First-principles data

Copper substituting for gallium in gallium monophosphide was studied in HSE06 hybrid DFT, where its nearest-neighbor Cu-P distance (charge state 0) equals 2.28 Å, its off-center distance of the Cu dopant, charge state 0 equals 0.04 Å, its nearest-neighbor Cu-P distance (charge state -1) equals 2.28 Å, its off-center distance of the Cu dopant, charge state -1 equals 0.02 Å, its nearest-neighbor Cu-P distance (charge state -2) equals 2.26 Å and its off-center distance of the Cu dopant, charge state -2 equals 0.01 Å.
Copper substituting for boron in zinc-blende boron monophosphide was studied in DD-RSH-CAM, where its nearest-neighbor Cu-P distance (charge state -2) equals 2.10 Å and its off-center distance of the Cu dopant, charge state -2 equals 0.02 Å.
Within DD-RSH-CAM, the copper interstitial in In$_4$AsP$_3$ (P$\bar{4}$3m) (an ordered alloy) is found to have a nearest-neighbor Cu-P distance (charge state +1) of 2.46 Å.